Simulation summary

[DFT-HSE06] an O vacancy near the interface of amorphous La2O3 on amorphous HfO2, 4.9 Å into the amorphous La2O3 from interface 1, at a site bonded to 4 La (remark: one site in one model; this method missed its lab check): isotropic HFCC (139La) of the atom with the largest spin population, charge state -1 = 155.8 MHz